First-principles data

1. hydroxylated monoclinic HfO2(-111) surface (2.3 terminal OH/nm², 2.3 bridging OH/nm²), surface Hf atom (bonded to 6 O, and to O of the adsorbate; 1.7 Å below the adsorbate-free surface's top heavy atom) beside adsorbed atomic O, coverage 0.76 per nm²: PBEsol ΔSCF on r²SCAN+rVV10 geometries (remark: its lab check passed, but had no case like this; less sure for a transition metal in a compound) E_B(Hf 4f7/2) − E_B(substrate Hf 4f7/2) 0.05 eV